Simulation summary

trigonal Li7Ag2 (P-31m); HSE06; c33: 43.22 GPa; c44: 7.03 GPa; Poisson's ratio (Hill): 0.332; longitudinal acoustic velocity (polycrystalline average): 3.545 km s⁻¹; transverse acoustic velocity v_T in polycrystalline form: 1.778 km s⁻¹; Debye temperature derived from elastic moduli: 227.0 K
InS (P-3m1); rev-vdW-DF2; c33: 30.30 GPa; c44: 12.72 GPa; Poisson's ratio (Hill): 0.254
rhombohedral Ca4S3 (R-3m); r2SCAN; c33: 91.85 GPa; c44: 23.01 GPa; Poisson's ratio (Hill): 0.246; longitudinal acoustic velocity (polycrystalline average): 6.012 km s⁻¹; transverse acoustic velocity v_T in polycrystalline form: 3.489 km s⁻¹; Debye temperature derived from elastic moduli: 388.8 K
RbLiTiF6 (P312); vdW-DF-C09; c33: 39.79 GPa; c44: 16.08 GPa; Poisson's ratio (Hill): 0.319; longitudinal acoustic velocity (polycrystalline average): 4.068 km s⁻¹; transverse acoustic velocity v_T in polycrystalline form: 2.099 km s⁻¹; Debye temperature derived from elastic moduli: 279.0 K
tetragonal Ba2MgSe2F2 (P-4m2), at the lattice parameters of Ba2CdSe2F2; PBEsol; c33: 58.18 GPa; c44: 30.68 GPa; Poisson's ratio (Hill): 0.276; longitudinal acoustic velocity (polycrystalline average): 4.019 km s⁻¹; transverse acoustic velocity v_T in polycrystalline form: 2.237 km s⁻¹; Debye temperature derived from elastic moduli: 256.3 K
tetragonal Ti2Au2AlTl (P-4m2); HSE06; c33: 170.2 GPa; c44: 61.47 GPa; Poisson's ratio (Hill): 0.323; longitudinal acoustic velocity (polycrystalline average): 4.348 km s⁻¹; transverse acoustic velocity v_T in polycrystalline form: 2.221 km s⁻¹; Debye temperature derived from elastic moduli: 273.9 K
Ti2NbAl5 (I4/mmm); r2SCAN; c33: 215.0 GPa; c44: 115.3 GPa; Poisson's ratio (Hill): 0.228; longitudinal acoustic velocity (polycrystalline average): 7.544 km s⁻¹; transverse acoustic velocity v_T in polycrystalline form: 4.478 km s⁻¹; Debye temperature derived from elastic moduli: 587.9 K
KNbS2 (P-6m2); HSE06; c33: 168.2 GPa; c44: 42.56 GPa; Poisson's ratio (Hill): 0.237; longitudinal acoustic velocity (polycrystalline average): 5.950 km s⁻¹; transverse acoustic velocity v_T in polycrystalline form: 3.492 km s⁻¹; Debye temperature derived from elastic moduli: 425.6 K
hexagonal BaSe (P6_3/mmc); LDA; c33: 94.07 GPa; c44: 27.29 GPa; Poisson's ratio (Hill): 0.282; longitudinal acoustic velocity (polycrystalline average): 3.660 km s⁻¹; transverse acoustic velocity v_T in polycrystalline form: 2.017 km s⁻¹; Debye temperature derived from elastic moduli: 206.8 K
RbCuC2 (P4/mmm); PBEsol; c33: 331.4 GPa; c44: 1.56 GPa; Poisson's ratio (Hill): 0.296
rhombohedral LiH3N3C3O3Cl (R3m); PBEsol; c33: 17.84 GPa; c44: 1.77 GPa; Poisson's ratio (Hill): 0.370
CsRhS2 (R3m); PBEsol; c33: 108.4 GPa; c44: 31.16 GPa; Poisson's ratio (Hill): 0.278; longitudinal acoustic velocity (polycrystalline average): 4.589 km s⁻¹; transverse acoustic velocity v_T in polycrystalline form: 2.544 km s⁻¹; Debye temperature derived from elastic moduli: 302.7 K
tetragonal BaAuZn2Pb (I4mm); r2SCAN; c33: 75.19 GPa; c44: 22.56 GPa; Poisson's ratio (Hill): 0.320; longitudinal acoustic velocity (polycrystalline average): 3.054 km s⁻¹; transverse acoustic velocity v_T in polycrystalline form: 1.572 km s⁻¹; Debye temperature derived from elastic moduli: 179.2 K
trigonal NbWMoTe6 (P3m1); rVV10; c33: 41.69 GPa; c44: 15.65 GPa; Poisson's ratio (Hill): 0.254
hexagonal NiVSb2 (P6_3/mmc); r2SCAN; c33: 198.4 GPa; c44: 87.64 GPa; Poisson's ratio (Hill): 0.287; longitudinal acoustic velocity (polycrystalline average): 4.988 km s⁻¹; transverse acoustic velocity v_T in polycrystalline form: 2.727 km s⁻¹; Debye temperature derived from elastic moduli: 343.4 K
Sc4Sb2PSe (P4/mmm); PBEsol; c33: 193.4 GPa; c44: 33.70 GPa; Poisson's ratio (Hill): 0.254; longitudinal acoustic velocity (polycrystalline average): 5.387 km s⁻¹; transverse acoustic velocity v_T in polycrystalline form: 3.094 km s⁻¹; Debye temperature derived from elastic moduli: 366.5 K
hexagonal SrAu3Ga2 (P6/mmm); PBEsol; c33: 165.4 GPa; c44: 34.09 GPa; Poisson's ratio (Hill): 0.354; longitudinal acoustic velocity (polycrystalline average): 3.393 km s⁻¹; transverse acoustic velocity v_T in polycrystalline form: 1.614 km s⁻¹; Debye temperature derived from elastic moduli: 198.6 K
trigonal ScCu3P2 (P-3m1); HSE06; c33: 150.2 GPa; c44: 42.73 GPa; Poisson's ratio (Hill): 0.344; longitudinal acoustic velocity (polycrystalline average): 5.459 km s⁻¹; transverse acoustic velocity v_T in polycrystalline form: 2.664 km s⁻¹; Debye temperature derived from elastic moduli: 369.1 K
ScAuPd (P4/mmm); PBEsol; c33: 229.4 GPa; c44: 57.03 GPa; Poisson's ratio (Hill): 0.383
tetragonal MgLiP (P4/nmm); BEEF-vdW; c33: 119.7 GPa; c44: 57.44 GPa; Poisson's ratio (Hill): 0.187; longitudinal acoustic velocity (polycrystalline average): 7.524 km s⁻¹; transverse acoustic velocity v_T in polycrystalline form: 4.669 km s⁻¹; Debye temperature derived from elastic moduli: 609.5 K
trigonal Zr3TiBi4 (P3m1); r2SCAN; c33: 122.0 GPa; c44: 79.29 GPa; Poisson's ratio (Hill): 0.302; longitudinal acoustic velocity (polycrystalline average): 3.864 km s⁻¹; transverse acoustic velocity v_T in polycrystalline form: 2.058 km s⁻¹; Debye temperature derived from elastic moduli: 231.1 K
hexagonal CaAl2As2 (P6_3/mmc), at the lattice parameters of CaTl2As2; r2SCAN; c33: 68.44 GPa; c44: 24.76 GPa; Poisson's ratio (Hill): 0.072; longitudinal acoustic velocity (polycrystalline average): 4.626 km s⁻¹; transverse acoustic velocity v_T in polycrystalline form: 3.142 km s⁻¹; Debye temperature derived from elastic moduli: 333.9 K
KCoO2 (P63/mmc); AM05; c33: 253.8 GPa; c44: 67.71 GPa; Poisson's ratio (Hill): 0.255; longitudinal acoustic velocity (polycrystalline average): 7.050 km s⁻¹; transverse acoustic velocity v_T in polycrystalline form: 4.045 km s⁻¹; Debye temperature derived from elastic moduli: 603.5 K
hexagonal Ca2Zn2GeSn (P-6m2); HSE06; c33: 55.54 GPa; c44: 33.36 GPa; Poisson's ratio (Hill): 0.187; longitudinal acoustic velocity (polycrystalline average): 4.583 km s⁻¹; transverse acoustic velocity v_T in polycrystalline form: 2.844 km s⁻¹; Debye temperature derived from elastic moduli: 324.4 K